VTi3C3N in R3m, neutral carbon-on-nitrogen antisite defect, 32-atom cell, from the pure elements
functional: DFT (r2SCAN)
formation energy: 1.79 eV

PdAu2Cu2Zn2 in C2/m, (001) surface plane, 6.3 Å film
functional: hybrid DFT (HSE06)
calculated band gap: 0.00 eV

In3GeO6 in Cmc2_1, aluminum replacing indium (5-fold site), 1 in 12
functional: rMS-RPBEl
density of states within about 0.4 eV of the Fermi level: 0.108 states/eV per atom

Hf5C4N in C2/m, (100) surface plane, 9.4 Å film
functional: hybrid DFT (HSE06)
density of states within about 0.2 eV of the Fermi level: 0.351 states/eV per atom

Sc3Ru2Ir in P-3m1, (10-10) surface, 11.7 Å film
functional: DFT (r2SCAN)
mean distance to the nearest neighbour: 2.686 Å
distance between the film's outermost nuclei: 10.33 Å
shortest distance between two atoms: 2.584 Å

Ga4AlP3As2 in R3m, (11-20) surface plane, 7.8 Å film
functional: DFT (LDA)
ionization potential: 5.46 eV

Cu2GeSe2Te in Imm2, (100) surface plane, 8.1 Å film
functional: WC
density of states within about 0.2 eV of the Fermi level: 0.104 states/eV per atom

hexagonal PdTe, lithium replacing palladium, 1 in 16
functional: DFT-PBEsol
density of states within about 0.4 eV of the Fermi level: 0.497 states/eV per atom

Ti5NbZn6 in Immm
functional: DFT (r2SCAN)
remark: doubtful; without LO-TO splitting
highest zone-center phonon frequency: 264 cm⁻¹

RuIrNi2Al4 in R-3m, (11-20) surface plane, 8.3 Å film
functional: hybrid DFT (HSE06)
calculated band gap: 0.00 eV

Ba3GeO5 in P-43m, indium replacing germanium, 1 in 4
functional: DFT (r2SCAN)
net spin moment of the cell: 1 μB
largest spin moment on one atom: 0.251 μB

Mg2Ga2Al3 in C2/m, (100) surface plane, 4.7 Å film
functional: DFT-PBEsol
surface energy: 0.88 J/m²

Au2Al in Fm-3m, (110) surface, 17.0 Å film
functional: HSE03
density of states within about 0.2 eV of the Fermi level: 0.303 states/eV per atom

HgInCl in I4/mmm
functional: DFT (LDA)
remark: doubtful: it includes the strain energy of another functional's geometry
formation energy: -0.56 eV per atom

Ca3Ni2Ga3 in P-1, neutral gallium-on-nickel antisite defect, 32-atom cell, from the pure elements
functional: DFT-PBEsol
formation energy: 0.14 eV

Ca2Ir2In in P4/mbm, (100) surface plane, 6.9 Å film
functional: hybrid DFT (HSE06)
work function: 2.86 eV

Zr2Cu2Si2AsP in P4mm
functional: DFT (r2SCAN)
density of states within about 0.4 eV of the Fermi level: 0.177 states/eV per atom

LaRuFeP2 in I-4m2, (100) surface plane, 5.9 Å film
functional: DFT (r2SCAN)
density of states within about 0.2 eV of the Fermi level: 0.812 states/eV per atom

pyrite-type GeN2, silicon replacing nitrogen, 1 in 16
functional: r²SCAN+D3(BJ)
remark: doubtful: it includes the strain energy of another functional's geometry
substitution energy: 4.51 eV

HfCl2Br2 in P2/c, bismuth replacing hafnium, 1 in 6
functional: HSE06+D3(BJ)
substitution energy: 5.97 eV

Sc3Ti5N8 in R-3m
functional: LDA+U
density of states within about 0.4 eV of the Fermi level: 0.336 states/eV per atom

scheelite-type LuVO4, strontium replacing lutetium, 1 in 4
functional: TASK
net spin moment of the cell: 1 μB
largest spin moment on one atom: 0.161 μB

LaAlSi2 in P-3m1, (11-20) surface plane, 6.2 Å film
functional: hybrid DFT (HSE06)
remark: doubtful: it includes the strain energy of another functional's geometry
surface energy: 0.97 J/m²

Zr2PdAu3 in P4mm, cadmium replacing palladium, 1 in 4
functional: hybrid DFT (HSE06)
substitution energy: 2.08 eV